First-principles data

Formula  Space group  Case  Functional  Remark  Result
monoclinic Al1 O4 W1  C2/m  -  revTPSS  doubtful: it includes the strain energy of another functional's geometry  formation energy -2.4 eV per atom
cubic Ga1 In1 La2  Fm-3m  (110) surface plane, 10.8 Å slab  r2SCAN  -  work function 2.8 eV
CaTiF6  C2/m  Sr substituting for Ca, 1 in 4  HSE06  doubtful: the cells may differ in a second way, such as a distortion that only some of them made, so their differences needn't come from the stated change  calculated widest gap near the Fermi level 7.101 eV; calculated gap between filled and empty levels 7.101 eV
hexagonal Ir1 Sb2 Sc6  P-62m  (10-10) surface plane, 19.8 Å slab  rMS-RPBEl  doubtful: it includes the strain energy of another functional's geometry  surface energy 1.0 J/m²